Crystal; Space group; System; Theory; Remark; Result
trigonal As3Ga4In2Sb3; P31m; Sn_As defect, 1 in 9; PBEsol; -; theoretical electronic gap between occupied and empty levels 0.000 eV
hexagonal WSi2; P6222; As substituting for Si, 1 in 18; PBEsol; -; theoretical electronic gap between occupied and empty levels 0.000 eV
β-MoSi2; P6222; Se substituting for Mo, 1 in 9; MS1; -; theoretical electronic gap between occupied and empty levels 0.000 eV
Se3TeW2; -; S_Se defect (site 1 of 3) in a sheet, 16.7% S; r2SCAN; -; theoretical electronic gap between occupied and empty levels 0.149 eV
mohite (dicopper tin trisulfide); -; Pb_Cu defect (site 2 of 2), 1 in 12; TM; -; theoretical electronic gap between occupied and empty levels 0.000 eV
InAl4BAs6; P3m1; Ti substituting for In, 1 in 4; PBE0-1/3; -; theoretical electronic gap between occupied and empty levels 0.000 eV
Mo2SnS6; P3m1; -; vdW-DF2; -; theoretical electronic gap between occupied and empty levels 0.000 eV
triclinic Pb2SeSn2Te3; P1; neutral V_Te defect (site 2 of 3), 32-atom cell; r²SCAN-L; -; theoretical electronic gap between occupied and empty levels 0.160 eV
Ga2PBi; I-42d; neutral P-on-Bi antisite, 32-atom cell; LDA; doubtful: the k-points may have missed a band edge, or a crossing of bands; theoretical electronic gap between occupied and empty levels 0.067 eV
stannite-type Cu2HgSiTe4; -; Ru_Cu defect, 1 in 8; PBEsol; -; theoretical electronic gap between occupied and empty levels 0.000 eV
orthorhombic Pb4S3Se; Cmmm; neutral V_Se defect, 32-atom cell; PBEsol; -; theoretical electronic gap between occupied and empty levels 0.000 eV
trigonal BiHSrZn; P3m1; neutral V_H defect, 36-atom cell; vdW-DF3-opt1; -; theoretical electronic gap between occupied and empty levels 0.000 eV
stannite copper zinc germanium selenide; I-42m; Si_Zn defect, 1 in 4; HSE06; -; theoretical electronic gap between occupied and empty levels 0.000 eV
orthorhombic S4SnZr; Pmn21; Mo_Sn defect, 1 in 4; HSE06; doubtful: the run may have ended in a false, metastable or unconverged electronic or spin state; "theoretical electronic gap between occupied and empty levels 0.000 eV; total spin magnetic moment of the cell 0.500 Bohr magnetons; largest atomic spin magnetic moment 0.594 Bohr magnetons"
trigonal As4Ga3In; P3m1; neutral V_In defect, 32-atom cell; PBEsol; -; theoretical electronic gap between occupied and empty levels 0.000 eV
InGaAlAs3; P3m1; neutral As vacancy (next to 3 Al and 1 In), 24-atom cell; r2SCAN; doubtful: the moment doesn't fit the electron count, so bands are partly filled on this k-mesh; theoretical electronic gap between occupied and empty levels 0.000 eV
ScAuOSe; P21; neutral Se-on-Au antisite (6-fold site), 32-atom cell; MS-B86bl; doubtful: the cell, or its vacuum, may be too small for this result; theoretical electronic gap between occupied and empty levels 0.000 eV
wurtzite indium nitride; -; neutral V_In defect, 36-atom cell; r²SCAN+rVV10; -; theoretical electronic gap between occupied and empty levels 0.000 eV
Al7As2Sb5; P1; neutral Sb vacancy (site 4 of 5), 42-atom cell; LDA; -; theoretical electronic gap between occupied and empty levels 0.000 eV
monoclinic Mo3S6Te2W; Pm; Fe_Mo defect (site 1 of 3), 1 in 6; mBEEF; -; theoretical electronic gap between occupied and empty levels 0.000 eV
monoclinic Al3In4Sb7; Cm; S_Sb defect (site 7 of 7), 1 in 21; HSE06; -; theoretical electronic gap between occupied and empty levels 0.000 eV
zinc-blende GaAs; F-43m; Te substituting for Ga, 1 in 27; r²SCAN+D3(BJ); -; theoretical electronic gap between occupied and empty levels 0.000 eV
SbTe; P-3m1; Li substituting for Sb (site 2 of 3), 1 in 24; HSE06+D3(BJ); -; theoretical electronic gap between occupied and empty levels 0.000 eV
monoclinic Ge3S2Se; P21/m; Te_S defect (site 2 of 2), 1 in 8; LDA; -; theoretical electronic gap between occupied and empty levels 0.123 eV
SnSe; I4/mmm; Bi substituting for Se, 1 in 18; LDA; -; theoretical electronic gap between occupied and empty levels 0.000 eV
rhombohedral AlInSb2; R3m; neutral V_Sb defect (next to 1 Al and 3 In), 32-atom cell; r2SCAN; -; theoretical electronic gap between occupied and empty levels 0.000 eV
AgGaGeSe4; I-4; Ni substituting for Ga, 1 in 5; PBEsol; -; theoretical electronic gap between occupied and empty levels 0.000 eV
orthorhombic CaO5V2; Pmmn; Ce_V defect, 1 in 8; DSH; -; "theoretical electronic gap between occupied and empty levels 3.888 eV; total spin magnetic moment of the cell 1 Bohr magnetons; largest atomic spin magnetic moment 0.759 Bohr magnetons"
tetragonal Mn2SiW; P4/mmm; -; r²SCANh; -; theoretical electronic gap between occupied and empty levels 0.183 eV
B20 cobalt monosilicide; -; Mo_Co defect, 1 in 16; PBEsol; -; theoretical electronic gap between occupied and empty levels 0.000 eV
tetragonal Ir5Sc4Y; P4/mmm; neutral Y_Sc defect (8-fold site), 40-atom cell; HSE06; -; theoretical electronic gap between occupied and empty levels 0.000 eV
monoclinic CaCr2Se4; P2/m; neutral V_Se defect (3-fold site), 28-atom cell; HSE06; -; "theoretical electronic gap between occupied and empty levels 0.683 eV; total spin magnetic moment of the cell 26 Bohr magnetons; largest atomic spin magnetic moment 3.600 Bohr magnetons"